Simulation summary

* CoMn2F6 [P42/mnm]: r2SCAN+U largest altermagnetic band splitting 0.23 eV, average altermagnetic spin splitting 0.048 eV, E(lowest non-altermagnetic order) − E(lowest altermagnetic order) 4.8 meV per magnetic atom
* Cs2Cr2Cl5F [Cc]: r2SCAN+U largest altermagnetic band splitting 0.21 eV, average altermagnetic spin splitting 0.048 eV, E(lowest non-altermagnetic order) − E(lowest altermagnetic order) 9.7 meV per magnetic atom
* Li3MnPS [I212121]: DFT (r2SCAN) largest altermagnetic band splitting 0.53 eV, average altermagnetic spin splitting 0.153 eV, E(lowest non-altermagnetic order) − E(lowest altermagnetic order) 20.5 meV per magnetic atom
* Cr$_{2}$La$_{2}$O$_{3}$Se$_{2}$ [I4/mmm, #139]: DFT (r2SCAN) largest altermagnetic band splitting 0.49 eV, average altermagnetic spin splitting 0.106 eV, E(lowest non-altermagnetic order) − E(lowest altermagnetic order) 0.0 meV per magnetic atom
* NaFeF4 [P21212]: r2SCAN+U largest altermagnetic band splitting 0.14 eV, average altermagnetic spin splitting 0.026 eV, E(lowest non-altermagnetic order) − E(lowest altermagnetic order) 0.0 meV per magnetic atom
* MgMnS2 [Pnnm]: DFT (r2SCAN) largest altermagnetic band splitting 0.44 eV, average altermagnetic spin splitting 0.105 eV, E(lowest non-altermagnetic order) − E(lowest altermagnetic order) 32.2 meV per magnetic atom
* AgCoF$_{5}$ [C2/c, #15]: r2SCAN+rVV10 largest altermagnetic band splitting 0.12 eV, average altermagnetic spin splitting 0.014 eV, E(lowest non-altermagnetic order) − E(lowest altermagnetic order) 7.6 meV per magnetic atom
* ClCs$_{2}$Cu$_{4}$F$_{11}$ [C2, #5]: DFT (r2SCAN) largest altermagnetic band splitting 0.52 eV, average altermagnetic spin splitting 0.180 eV, E(lowest non-altermagnetic order) − E(lowest altermagnetic order) 13.1 meV per magnetic atom